Sc4Bi2O (I4/mmm), (001) surface; DFT (r2SCAN); adsorption energy of whole NH3 in r2SCAN: -1.02 eV
antiperovskite AlGd3C (100); DFT (r2SCAN); adsorption energy of whole NH3 in r2SCAN: -0.65 eV
C40 TiSi2 (10-11) (P6222); DFT (r2SCAN); adsorption energy of whole NH3 in r2SCAN: -0.92 eV
Ti6CN2 (110) (P42/mnm); DFT (r2SCAN); adsorption energy of whole NH3 in r2SCAN: -1.24 eV